Simulation summary

Formula & Space group & Case & Method & Calculated band gap [eV] & experiment \\
\hline
MnW$_3$Co$_8$ & P$\bar{4}$m2 & cell parameters taken from NbW$_3$Co$_8$ & HSE06 & 0.0 & - \\
Ga$_4$Ge$_4$Te$_3$S & Pm & - & HSE06+D3(BJ) & 1.0 & - \\
Ba$_3$CaTe$_2$Se$_2$ & Imm2 & - & HSE06 & 2.4 & - \\
Li$_6$TaBiO$_8$ & Fmm2 & [010] axis strained by -3%, remaining dimensions unchanged & GW (G₀W₀@PBEsol) & 4.4 & - \\
akimotoite (MgSiO3) & R-3 & - & HSE06 & 8.2 & MgSiO3 (enstatite, Pbca): band gap = 8.8 eV (300 K, normal-incidence specular reflectance) \\
C$_3$H$_5$F$_5$NNb & Pna2$_1$ & - & HISS & 6.9 & - \\
Sc$_3$N & R$\bar{3}$c & cell parameters taken from Sc$_3$O & mBEEF & 0.0 & - \\
Cs$_2$Sb$_2$TeSe$_3$ & P1 & - & B3LYP & 2.5 & - \\
LaHBrI & P$\bar{3}$m1 & - & evGW0@r2SCAN & 6.5 & - \\
Ca$_2$MgHg$_4$Ga$_3$ & P$\bar{4}$m2 & cell parameters taken from Ca$_2$MgAu$_4$Ga$_3$ & HSE12+SOC & 0.0 & - \\
CaNi$_2$Sb$_2$ & C2/m & - & r2SCAN-L & 0.0 & - \\
ordered GeSe$_{0.25}$Te$_{0.75}$ & Pm & -1.6% axial strain in the [100] direction & rev-vdW-DF2 & 0.4 & - \\
ZnSiO$_3$ & Ibam & +2% axial strain in the [001] direction & MS1 & 3.8 & - \\
Y$_2$W & I4/mmm & - & HSE06 & 0.0 & - \\
RbAu3S2 & C2/m & - & SCAN & 1.6 & - \\
V6AlSn & P-3 & - & HSEsol & 0.0 & - \\